At the scalar-relativistic ωB97M-V level, the cobalt–mercury neutral-atom pair in isolation (lowest state found, referenced to the free atoms) (remark: not checked against measurements) shows a two-body interaction energy at 0.35 Å separation of 7681.0 eV, a two-body interaction energy at 0.4 Å separation of 5223.0 eV, a two-body interaction energy at 0.45 Å separation of 3680.3 eV, a two-body interaction energy at 0.5 Å separation of 2658.1 eV, a two-body interaction energy at 0.6 Å separation of 1419.5 eV and a two-body interaction energy at 0.7 Å separation of 782.0 eV.

According to scalar-relativistic CCSD(T), the lithium–bismuth neutral-atom pair in isolation (lowest state found, referenced to the free atoms) (remark: not checked against measurements) has a two-body interaction energy at 0.125 Å separation of 10160.8 eV, a two-body interaction energy at 0.15 Å separation of 7206.5 eV, a two-body interaction energy at 0.2 Å separation of 4021.3 eV, a two-body interaction energy at 0.25 Å separation of 2503.9 eV, a two-body interaction energy at 0.3 Å separation of 1666.3 eV and a two-body interaction energy at 0.35 Å separation of 1148.6 eV.

According to scalar-relativistic CCSD(T), the oxygen–potassium neutral-atom pair in isolation (lowest state found, referenced to the free atoms) (remark: not checked against measurements) has a two-body interaction energy at 0.8 Å separation of 75.06 eV, a two-body interaction energy at 0.9 Å separation of 43.31 eV, a two-body interaction energy at 1 Å separation of 25.57 eV, a two-body interaction energy at 1.1 Å separation of 15.58 eV, a two-body interaction energy at 1.2 Å separation of 9.751 eV and a two-body interaction energy at 1.3 Å separation of 6.072 eV.

According to scalar-relativistic Hartree-Fock, an isolated pair of neutral Sb and Bi atoms (lowest electronic state found, relative to the separate atoms) (remark: not checked against measurements; lacks spin-orbit coupling, which matters here) has a two-body interaction energy at 1.2 Å separation of 161.0 eV, a two-body interaction energy at 1.3 Å separation of 106.3 eV, a two-body interaction energy at 1.4 Å separation of 71.11 eV, a two-body interaction energy at 1.5 Å separation of 47.95 eV, a two-body interaction energy at 1.6 Å separation of 32.39 eV and a two-body interaction energy at 1.8 Å separation of 14.42 eV.

According to scalar-relativistic r2SCAN, the sulfur–cobalt neutral-atom pair in isolation (lowest state found, referenced to the free atoms) (remark: not checked against measurements; r2SCAN's free Co atom has a configuration that isn't the lowest in CCSD(T)) has a two-body interaction energy at 1.4 Å separation of 4.819 eV, a two-body interaction energy at 1.5 Å separation of 0.921 eV, a two-body interaction energy at 1.6 Å separation of -1.518 eV and a two-body interaction energy at 1.8 Å separation of -3.713 eV.

According to scalar-relativistic LDA, the neon–iridium neutral-atom pair in isolation (lowest state found, referenced to the free atoms) (remark: not checked against measurements; lacks spin-orbit coupling, which matters here) has a two-body interaction energy at 0.9 Å separation of 130.0 eV, a two-body interaction energy at 1 Å separation of 80.86 eV, a two-body interaction energy at 1.1 Å separation of 49.95 eV, a two-body interaction energy at 1.2 Å separation of 30.55 eV, a two-body interaction energy at 1.3 Å separation of 18.56 eV and a two-body interaction energy at 1.4 Å separation of 11.30 eV.

At the scalar-relativistic ωB97M-V level, an isolated pair of neutral P and Ag atoms (lowest electronic state found, relative to the separate atoms) (remark: not checked against measurements) shows a two-body interaction energy at 0.25 Å separation of 7619.4 eV, a two-body interaction energy at 0.3 Å separation of 5054.7 eV, a two-body interaction energy at 0.35 Å separation of 3517.0 eV, a two-body interaction energy at 0.4 Å separation of 2468.0 eV, a two-body interaction energy at 0.45 Å separation of 1767.1 eV and a two-body interaction energy at 0.5 Å separation of 1298.6 eV.

According to scalar-relativistic PBE0, the magnesium–hafnium neutral-atom pair in isolation (lowest state found, referenced to the free atoms) (remark: not checked against measurements; lacks spin-orbit coupling, which matters here) has a two-body interaction energy at 2.6 Å separation of -0.017 eV and a two-body interaction energy at 2.8 Å separation of -0.267 eV.

At the scalar-relativistic ωB97M-V level, an isolated pair of neutral As and Ru atoms (lowest electronic state found, relative to the separate atoms) (remark: not checked against measurements) shows a two-body interaction energy at 0.3 Å separation of 9078.4 eV, a two-body interaction energy at 0.35 Å separation of 6057.9 eV, a two-body interaction energy at 0.4 Å separation of 4219.7 eV, a two-body interaction energy at 0.45 Å separation of 3058.6 eV, a two-body interaction energy at 0.5 Å separation of 2195.6 eV and a two-body interaction energy at 0.6 Å separation of 1160.9 eV.

At the scalar-relativistic LDA level, the hydrogen–scandium neutral-atom pair in isolation (lowest state found, referenced to the free atoms) (remark: not checked against measurements) shows a two-body interaction energy at 0.25 Å separation of 361.7 eV, a two-body interaction energy at 0.3 Å separation of 251.6 eV, a two-body interaction energy at 0.35 Å separation of 178.5 eV, a two-body interaction energy at 0.4 Å separation of 128.5 eV, a two-body interaction energy at 0.45 Å separation of 93.66 eV and a two-body interaction energy at 0.5 Å separation of 69.16 eV.

According to scalar-relativistic PBE0, an isolated pair of neutral F and Ir atoms (lowest electronic state found, relative to the separate atoms) (remark: not checked against measurements) has a two-body interaction energy at 0.5 Å separation of 1021.7 eV, a two-body interaction energy at 0.6 Å separation of 550.2 eV and a two-body interaction energy at 0.7 Å separation of 305.0 eV.

At the scalar-relativistic LDA level, an isolated pair of neutral Nb and Hf atoms (lowest electronic state found, relative to the separate atoms) (remark: not checked against measurements) shows a two-body interaction energy at 0.8 Å separation of 581.0 eV, a two-body interaction energy at 0.9 Å separation of 346.4 eV and a two-body interaction energy at 1 Å separation of 207.7 eV.

According to scalar-relativistic MP2, the krypton–lanthanum neutral-atom pair in isolation (lowest state found, referenced to the free atoms) (remark: not checked against measurements) has a two-body interaction energy at 1.6 Å separation of 32.24 eV, a two-body interaction energy at 1.8 Å separation of 16.39 eV, a two-body interaction energy at 2 Å separation of 8.432 eV, a two-body interaction energy at 2.4 Å separation of 2.238 eV, a two-body interaction energy at 2.6 Å separation of 1.107 eV and a two-body interaction energy at 2.8 Å separation of 0.568 eV.

According to scalar-relativistic PBE0, the phosphorus–yttrium neutral-atom pair in isolation (lowest state found, referenced to the free atoms) (remark: not checked against measurements) has a two-body interaction energy at 0.2 Å separation of 10785.1 eV, a two-body interaction energy at 0.25 Å separation of 6614.9 eV, a two-body interaction energy at 0.3 Å separation of 4310.7 eV, a two-body interaction energy at 0.35 Å separation of 2971.2 eV, a two-body interaction energy at 0.4 Å separation of 2143.9 eV and a two-body interaction energy at 0.45 Å separation of 1576.3 eV.

According to scalar-relativistic ωB97M-V, the hydrogen–magnesium neutral-atom pair in isolation (lowest state found, referenced to the free atoms) (remark: not checked against measurements) has a two-body interaction energy at 1.2 Å separation of 1.115 eV, a two-body interaction energy at 1.3 Å separation of 0.078 eV and a two-body interaction energy at 1.4 Å separation of -0.582 eV.

At the scalar-relativistic LDA level, the lithium–cobalt neutral-atom pair in isolation (lowest state found, referenced to the free atoms) (remark: not checked against measurements) shows a two-body interaction energy at 1.3 Å separation of 1.654 eV, a two-body interaction energy at 1.4 Å separation of 0.674 eV, a two-body interaction energy at 1.5 Å separation of -0.001 eV, a two-body interaction energy at 1.6 Å separation of -0.571 eV, a two-body interaction energy at 1.8 Å separation of -1.499 eV and a two-body interaction energy at 2 Å separation of -1.948 eV.